θ-Al2O3 (C2/m), N on O's site, in its lowest form at each charge by r2SCAN meta-GGA (remark: not checked against measurements) → lowest principal value of the elastic dipole (positive if it expands the crystal) (charge +1, Fermi level at the valence band top) -8.2 eV, middle principal value of the elastic dipole (positive if it expands the crystal) (charge +1, Fermi level at the valence band top) 6.7 eV, highest principal value of the elastic dipole (positive if it expands the crystal) (charge +1, Fermi level at the valence band top) 11.8 eV
wurtzite AlN (P63mc), complex of a missing aluminum atom and gallium on the aluminum site, in the lowest form on its migration path by r2SCAN meta-GGA (remark: a rival form or path lies close; not checked against measurements) → lowest principal value of the elastic dipole (positive if it expands the crystal) (charge -3, Fermi level at the valence band top) -10.3 eV, middle principal value of the elastic dipole (positive if it expands the crystal) (charge -3, Fermi level at the valence band top) 24.2 eV, highest principal value of the elastic dipole (positive if it expands the crystal) (charge -3, Fermi level at the valence band top) 24.2 eV